At the PBE+rVV10L level, Al7InP6As2 [C2] (remark: doubtful: it includes the strain energy of another functional's geometry) shows an excess enthalpy over a mechanical mixture of I212121 In4P3As and I212121 Al4P3As of 6.236 meV/atom.